hexagonal YRhGe [P-62m, hexagonal]
functional: r²SCAN
minimum rhodium–germanium bond distance d$_{min}$: 2.58 Å
minimum yttrium–germanium bond distance d$_{min}$: 2.89 Å

triclinic SrGaS$_{3}$ [P-1, triclinic]
functional: r²SCAN
minimum S–S interatomic distance: 2.13 Å
minimum gallium–sulfur bond distance d$_{min}$: 2.22 Å
minimum strontium–sulfur bond distance d$_{min}$: 3.02 Å

monoclinic FeCoP$_{6}$ [C2/m, monoclinic]
functional: r²SCAN
minimum cobalt–phosphorus bond distance d$_{min}$: 2.22 Å
minimum iron–phosphorus bond distance d$_{min}$: 2.24 Å

HfPd9Sb2 [P4/mmm]
functional: r²SCAN
minimum hafnium–palladium bond distance d$_{min}$: 2.80 Å
minimum Pd–Pd interatomic distance: 2.80 Å
minimum palladium–antimony bond distance d$_{min}$: 2.82 Å